First-principles data

When Li4NF (space group R-3m) is calculated with r2SCAN, the formation energy from the elements is -1.30 eV per atom.
When MoCa2O5 (space group C2) (at 6 GPa) is calculated with HSE06+BSE, the electron–hole binding energy of the lowest direct excitonic state is 1.959 eV, the excitation energy of the lowest-lying bright excitonic state is 3.237 eV and the n at 589 nm including e–h interaction is 2.023.
We ran LDA on AlGaZn2Ca (space group Imm2) and found that its atomic volume is 17.8 A^3/atom.
We ran PBEsol on ordered PbHf0.5Zr0.5O3 (space group Imm2) and found that its electron band mass is 0.38 mₑ.